Computed values

Q: What does r2SCAN meta-GGA give for Al2 B3 N3 P2 [R3m, #160] (remark: doubtful: two programs disagree under PBEsol)?
A: The c lattice constant is 45.22 Å.

Q: What does DFT (PBEsol) give for Ga2 Nb1 Ti1 [P4/mmm, #123]?
A: The electrical resistivity at 300 K is 17.8 micro-ohm cm.

Q: What does DFT (PBEsol) give for LiInTe$_2$ (lithium indium telluride) [P$\bar{3}$m1, #164] (under 2 GPa)?
A: The minimum optical phonon frequency ω$_{min}$ at the Γ point (imaginary modes negative) is 94.60 cm-1.

Task: estimate the r2SCAN meta-GGA result for Al1 Cu1 Ga1 [F$\bar{4}$3m, #216].
Answer: a-axis length 5.718 Å, density ρ 5.694 g/cm3 and mean NN distance 2.476 Å